According to DFT (r2SCAN), triclinic Mo$_{6}$NiTe$_{8}$ in P1, no. 1 has a number of 5p electrons per tellurium atom in filled states of 4.2 and an E$_{F}$-referenced center of mass of the occupied Te 5p partial DOS of -3.11 eV.

At the DFT (r2SCAN) level, CaV2O6 in C2/m shows a number of 3d electrons per vanadium atom in filled states of 2.9, a vanadium 3d band centre (filled states only, valence band top at zero) of -3.16 eV, a number of 2p electrons per oxygen atom in filled states of 4.8 and an oxygen 2p band centre (filled states only, valence band top at zero) of -2.11 eV.

According to DFT (r2SCAN), tetragonal B$_{2}$Mn$_{2}$NiRh$_{5}$ in P4/mbm, no. 127 has a number of 3d electrons per manganese atom in filled states of 5.4, an E$_{F}$-referenced center of mass of the occupied Mn 3d partial DOS of -3.02 eV, a number of 3d electrons per nickel atom in filled states of 8.6, an E$_{F}$-referenced center of mass of the occupied Ni 3d partial DOS of -2.11 eV, a number of 4d electrons per rhodium atom in filled states of 8.3 and an E$_{F}$-referenced center of mass of the occupied Rh 4d partial DOS of -2.98 eV.

At the r²SCAN+rVV10 level, tetragonal Ba$_{2}$Bi$_{3}$MgPd$_{4}$ in P$\bar{4}$m2, no. 115 shows a number of 5p electrons per barium atom in filled states of 6.0, an E$_{F}$-referenced center of mass of the occupied Ba 5p partial DOS of -13.64 eV, a number of 4d electrons per palladium atom in filled states of 9.5, an E$_{F}$-referenced center of mass of the occupied Pd 4d partial DOS of -2.96 eV, a number of 6s electrons per bismuth atom in filled states of 1.7 and an E$_{F}$-referenced center of mass of the occupied Bi 6s partial DOS of -11.21 eV.

At the DFT (r2SCAN) level, orthorhombic AlGa$_{5}$Ir$_{6}$ in Immm, no. 71 shows a number of 5d electrons per iridium atom in filled states of 8.1, an E$_{F}$-referenced center of mass of the occupied Ir 5d partial DOS of -3.92 eV, a number of 4s electrons per gallium atom in filled states of 1.0, an E$_{F}$-referenced center of mass of the occupied Ga 4s partial DOS of -9.01 eV, a number of 4p electrons per gallium atom in filled states of 2.2 and an E$_{F}$-referenced center of mass of the occupied Ga 4p partial DOS of -5.83 eV.

According to r²SCAN+rVV10, C9H15NO3 in P21 has a number of 2p electrons per carbon atom in filled states of 2.7, a carbon 2p band centre (filled states only, valence band top at zero) of -4.66 eV, a number of 1s electrons per hydrogen atom in filled states of 0.6, a hydrogen 1s band centre (filled states only, valence band top at zero) of -4.63 eV, a number of 2p electrons per oxygen atom in filled states of 4.6 and an oxygen 2p band centre (filled states only, valence band top at zero) of -3.23 eV.

According to DFT (r2SCAN), hexagonal PtRhZr in P6$_{3}$/mmc, no. 194 has a number of 4d electrons per zirconium atom in filled states of 2.9, an E$_{F}$-referenced center of mass of the occupied Zr 4d partial DOS of -3.27 eV, a number of 4d electrons per rhodium atom in filled states of 8.4, an E$_{F}$-referenced center of mass of the occupied Rh 4d partial DOS of -2.71 eV, a number of 5d electrons per platinum atom in filled states of 8.9 and an E$_{F}$-referenced center of mass of the occupied Pt 5d partial DOS of -3.70 eV.

At the r²SCAN+U level, trigonal F$_{6}$FeMgNa in P321, no. 150 shows a number of 3d electrons per iron atom in filled states of 5.5, an iron 3d band centre (filled states only, valence band top at zero) of -4.99 eV, a number of 2p electrons per fluorine atom in filled states of 5.8 and a fluorine 2p band centre (filled states only, valence band top at zero) of -2.08 eV.

According to r²SCAN+rVV10, orthorhombic AlAuSe$_{2}$ in Ibam, no. 72 has a number of 5d electrons per gold atom in filled states of 9.7, a gold 5d band centre (filled states only, valence band top at zero) of -3.56 eV, a number of 3p electrons per aluminum atom in filled states of 1.7, a number of 4p electrons per selenium atom in filled states of 4.5 and a selenium 4p band centre (filled states only, valence band top at zero) of -3.73 eV.

According to DFT (r2SCAN), tetragonal Al$_{4}$Cu$_{3}$GaY$_{2}$ in P$\bar{4}$m2, no. 115 has a number of 4d electrons per yttrium atom in filled states of 2.2, an E$_{F}$-referenced center of mass of the occupied Y 4d partial DOS of -2.11 eV, a number of 3d electrons per copper atom in filled states of 9.7, an E$_{F}$-referenced center of mass of the occupied Cu 3d partial DOS of -3.61 eV, a number of 4s electrons per gallium atom in filled states of 1.0 and an E$_{F}$-referenced center of mass of the occupied Ga 4s partial DOS of -7.26 eV.

According to DFT (r2SCAN), hexagonal AlGd$_{3}$NiS$_{7}$ in P6$_{3}$, no. 173 has a number of 3p electrons per sulfur atom in filled states of 4.7 and a sulfur 3p band centre (filled states only, valence band top at zero) of -2.44 eV.

At the DFT (r2SCAN) level, orthorhombic LiNb$_{2}$O$_{4}$ in Pnnm, no. 58 shows a number of 4d electrons per niobium atom in filled states of 3.1, an E$_{F}$-referenced center of mass of the occupied Nb 4d partial DOS of -3.56 eV, a number of 2p electrons per oxygen atom in filled states of 4.9 and an E$_{F}$-referenced center of mass of the occupied O 2p partial DOS of -4.67 eV.

According to DFT (r2SCAN), monoclinic Ce$_{2}$N$_{6}$NpU in P2$_{1}$/c, no. 14 has a number of 5f electrons per uranium atom in filled states of 2.6, an E$_{F}$-referenced center of mass of the occupied U 5f partial DOS of -2.74 eV, a number of 6d electrons per neptunium atom in filled states of 1.8, an E$_{F}$-referenced center of mass of the occupied Np 6d partial DOS of -4.23 eV, a number of 5f electrons per neptunium atom in filled states of 3.7 and an E$_{F}$-referenced center of mass of the occupied Np 5f partial DOS of -2.36 eV.

At the DFT (r2SCAN) level, tetragonal CoGe$_{2}$PdY in I$\bar{4}$m2, no. 119 shows a number of 4d electrons per yttrium atom in filled states of 2.1, an E$_{F}$-referenced center of mass of the occupied Y 4d partial DOS of -2.58 eV, a number of 3d electrons per cobalt atom in filled states of 7.8, an E$_{F}$-referenced center of mass of the occupied Co 3d partial DOS of -2.21 eV, a number of 4d electrons per palladium atom in filled states of 9.2 and an E$_{F}$-referenced center of mass of the occupied Pd 4d partial DOS of -3.99 eV.

At the DFT (r2SCAN) level, hexagonal Pt in P6$_{3}$/mmc, no. 194 shows a number of 5d electrons per platinum atom in filled states of 8.9 and an E$_{F}$-referenced center of mass of the occupied Pt 5d partial DOS of -3.40 eV.

According to r²SCAN+rVV10, triclinic BrS$_{3}$Tl in P$\bar{1}$, no. 2 has a number of 6s electrons per thallium atom in filled states of 1.9, a thallium 6s band centre (filled states only, valence band top at zero) of -3.56 eV, a number of 6p electrons per thallium atom in filled states of 0.9, a number of 3p electrons per sulfur atom in filled states of 4.0, a number of 4p electrons per bromine atom in filled states of 5.4 and a bromine 4p band centre (filled states only, valence band top at zero) of -1.66 eV.

At the DFT (r2SCAN) level, orthorhombic Mo$_{3}$Sc in Immm, no. 71 shows a number of 3d electrons per scandium atom in filled states of 1.9, an E$_{F}$-referenced center of mass of the occupied Sc 3d partial DOS of -1.69 eV, a number of 4d electrons per molybdenum atom in filled states of 5.3 and an E$_{F}$-referenced center of mass of the occupied Mo 4d partial DOS of -2.09 eV.

According to r²SCAN+rVV10, monoclinic C$_{12}$H$_{12}$CdI$_{2}$N$_{2}$ in C2/c, no. 15 has a number of 2p electrons per carbon atom in filled states of 2.8, a carbon 2p band centre (filled states only, valence band top at zero) of -5.11 eV, a number of 5p electrons per iodine atom in filled states of 5.6 and an iodine 5p band centre (filled states only, valence band top at zero) of -0.74 eV.

According to DFT (r2SCAN), tetragonal GaIr$_{2}$V in P4/mmm, no. 123 has a number of 5d electrons per iridium atom in filled states of 8.0, an E$_{F}$-referenced center of mass of the occupied Ir 5d partial DOS of -3.41 eV, a number of 3d electrons per vanadium atom in filled states of 3.8, an E$_{F}$-referenced center of mass of the occupied V 3d partial DOS of -2.40 eV, a number of 4s electrons per gallium atom in filled states of 1.0 and an E$_{F}$-referenced center of mass of the occupied Ga 4s partial DOS of -8.22 eV.

According to DFT (r2SCAN), orthorhombic NbPd$_{2}$ScSn$_{2}$ in Pmn2$_{1}$, no. 31 has a number of 3d electrons per scandium atom in filled states of 1.8, a scandium 3d band centre (filled states only, valence band top at zero) of -1.88 eV, a number of 4d electrons per niobium atom in filled states of 4.1, a niobium 4d band centre (filled states only, valence band top at zero) of -2.24 eV, a number of 4d electrons per palladium atom in filled states of 9.2 and a palladium 4d band centre (filled states only, valence band top at zero) of -4.05 eV.

According to DFT (r2SCAN), moskvinite-(Y) (KNa$_{2}$O$_{15}$Si$_{6}$Y) has a number of 2p electrons per oxygen atom in filled states of 5.2 and an oxygen 2p band centre (filled states only, valence band top at zero) of -2.41 eV.

According to r²SCAN+rVV10, Cs2LiIrCl6 in P-3m1 has a number of 5p electrons per cesium atom in filled states of 6.0, a cesium 5p band centre (filled states only, valence band top at zero) of -7.30 eV, a number of 5d electrons per iridium atom in filled states of 7.4, an iridium 5d band centre (filled states only, valence band top at zero) of -2.20 eV, a number of 3p electrons per chlorine atom in filled states of 5.5 and a chlorine 3p band centre (filled states only, valence band top at zero) of -2.98 eV.

According to DFT (r2SCAN), tetragonal AlInPd$_{6}$ in P4/mmm, no. 123 has a number of 4d electrons per palladium atom in filled states of 9.3, an E$_{F}$-referenced center of mass of the occupied Pd 4d partial DOS of -2.67 eV, a number of 5s electrons per indium atom in filled states of 1.1, an E$_{F}$-referenced center of mass of the occupied In 5s partial DOS of -5.90 eV, a number of 5p electrons per indium atom in filled states of 1.9 and an E$_{F}$-referenced center of mass of the occupied In 5p partial DOS of -3.64 eV.

At the DFT (r2SCAN) level, tetragonal MgRh$_{5}$Y$_{4}$ in P4/mmm, no. 123 shows a number of 4d electrons per yttrium atom in filled states of 2.0, an E$_{F}$-referenced center of mass of the occupied Y 4d partial DOS of -2.47 eV, a number of 4d electrons per rhodium atom in filled states of 8.5 and an E$_{F}$-referenced center of mass of the occupied Rh 4d partial DOS of -2.32 eV.